First-principles data

short-circuited Mo(110)/Hf0.5Zr0.5O2(001)/Mo(110) capacitor with a polar Pca2_1 film, 8 cation planes thick, ordered alloy, bcc Mo strained to fit the film, abrupt single-domain model, polarization counted from cubic fluorite, polarized from bottom to top, with one O vacancy between cation planes 4 and 5 from the bottom, on a site that is fourfold in the bulk, one per 79 Å², neutral cell, planes counted from the interface that the polarization points away from by r2SCAN+rVV10 (remark: not checked against measurements) → defect-induced Δ(E_band − EF) in cation plane 7 0.00 eV, defect-induced Δ(E_band − EF) in cation plane 8 0.00 eV
ferroelectric orthorhombic (Pca2_1) Hf0.5Zr0.5O2(001) sandwiched between short-circuited Si-terminated MoSi2(001) electrodes, 8 cation planes thick, ordered alloy, tetragonal MoSi2 strained to fit the film, abrupt single-domain model, polarization counted from cubic fluorite, polarized from bottom to top, with one O moved from the film's outermost layer into the electrode at the top interface, one per 53 Å², neutral cell, planes counted from the interface that the polarization points away from by r2SCAN+rVV10 (remark: not checked against measurements) → defect-induced Δ(E_band − EF) in cation plane 7 -0.65 eV, defect-induced Δ(E_band − EF) in cation plane 8 -0.35 eV